Calculated properties

We ran HSE on Ir₃CuAl₃ (No. 8) and found that its calculated bandgap is 0.00 eV.
When CaBiO₃ (No. 146) is calculated with MACE-MPA-0+D3(BJ) (machine-learned potential), the single-crystal elastic constant C44 is 47.33 GPa and the Poisson's ratio (Voigt–Reuss–Hill average) is 0.315.
When a neutral H interstitial in Zr3TiN4 (Cmmm) (32-atom cell, from the pure elements) is calculated with OFR2 (remark: doubtful: it includes the strain energy of another functional's geometry), the defect formation enthalpy ΔHf is 1.30 eV.
We ran GGA-PBEsol on Sr₂Mo₁₂PS₁₅ (No. 146) and found that its density of states within about 0.4 eV of the Fermi energy is 0.556 states/eV per atom.
When the (110) surface of YAl (Pm-3m) (7.6 Å film) is calculated with HSE (remark: doubtful: it includes the strain energy of another functional's geometry), the surface energy is 1.23 J/m².
When Ag₃ScBi₂ (No. 12) is calculated with PET-MAD-S 1.6 (machine-learned potential), the cell volume per atom is 22.6 Å^3/atom.
When Ga₂PSb (No. 31) is calculated with r²SCAN, the incompressibility is 67 GPa.
When substitutional Si on the Ga site (Si_{Ga}) (site 3 of 8) in Ga₈Te₄Se₃S (No. 1) (1 in 16) is calculated with rVV10 (remark: doubtful), the net spin magnetic moment per cell is 0.331 μ_B and the largest atomic spin magnetic moment is 0.035 μ_B.
When Mo substituting for Zr in MnFeZrSi2 (I-4m2) (1 in 5) is calculated with r2SCAN+rVV10 (remark: doubtful: it includes the strain energy of another functional's geometry), the energy of substitution is 2.71 eV.
We ran rVV10 on a two-dimensional (2D) nanosheet of Ga₂SnI₆ (No. 146) (4 layers) and found that its CBM depth below vacuum is 4.18 eV.
We ran r2SCAN0+SOC on substitutional S on the O site (S_{O}) (site 3 of 3) in double perovskite La₂ZnPtO₆ (1 in 24) and found that its calculated widest DOS gap near the Fermi level EF is 4.124 eV and its calculated HOMO-LUMO gap is 4.124 eV.
When InAl₄N₅ (No. 82) is calculated with PET-OMat-S (machine-learned potential), the incompressibility is 176 GPa.
We ran MACE-MPA-0 (machine-learned potential) on a neutral Ti-on-Sb antisite in Ti5TaSb2 (P-4m2) (32-atom cell, from the pure elements) and found that its defect formation enthalpy ΔHf is 1.60 eV.
We ran PET-OMAD-S (machine-learned potential) on Hf₃Zr₂CN₄ (No. 139) and found that its modulus of rigidity (Hill average) is 151.6 GPa, its isotropic Young's modulus in the Voigt–Reuss–Hill (VRH) scheme is 378.7 GPa, its single-crystal elastic constant C11 is 443.8 GPa, its single-crystal elastic constant C12 is 209.1 GPa, its single-crystal elastic constant C13 is 101.9 GPa and its single-crystal elastic constant C33 is 546.9 GPa.
When the (001) facet of tetragonal YLF (10.7 Å film) is calculated with vdW-DF-cx, the valence band maximum below the vacuum level is 8.68 eV.
When Ta₃NbIr₅ (No. 44) is calculated with HSE, the ΔHf is -0.73 eV atom⁻¹.
We ran SCAN on AlB2-type VB2 (P6/mmm) and found that its density of states within about 0.4 eV of the Fermi energy is 0.372 states/eV per atom.
When Ti5Ru6Zn (C2/m) is calculated with r²SCAN, the density of states within about 0.4 eV of the Fermi energy is 0.488 states/eV per atom.
When a neutral Sc-site vacancy (V_{Sc}) (3-fold site) in Sc₄SeS₂ (No. 166) (28-atom cell) is calculated with r2SCAN+SOC, the density of states within about 0.4 eV of the Fermi energy is 0.624 states/eV per atom.
When Sc₃PtZn₃Si₂ (No. 189) is calculated with GGA-PBEsol (remark: without LO-TO splitting), the highest optical phonon frequency at Γ is 326 cm⁻¹.
We ran GGA-PBEsol on substitutional Te on the I site (Te_{I}) in SrCaNI (No. 186) (1 in 8) (remark: doubtful: the moment doesn't fit the electron count, so bands are partly filled on this k-mesh) and found that its net spin magnetic moment per cell is 0.556 μ_B and its largest atomic spin magnetic moment is 0.204 μ_B.
When Cu₂ZnSiS₃Se (No. 40) is calculated with SevenNet-0 (machine-learned potential), the cell volume per atom is 19.2 Å^3/atom.
We ran HSE on SnTiS₂Te₂ (No. 44) (remark: doubtful: it includes the strain energy of another functional's geometry) and found that its ΔHf is -0.65 eV atom⁻¹.
When the (112̄0) facet of WC-type hafnium monosulfide (6.7 Å film) is calculated with r2SCAN+SOC, the density of states within about 0.2 eV of the Fermi energy is 0.545 states/eV per atom.